According to ωB97X-D3(BJ), gaseous Ti(OMe)3(SMe)⁺ (doublet, cation of: (methanethiolato)trimethoxotitanium) has a largest O–Ti–S bond angle of 104 deg.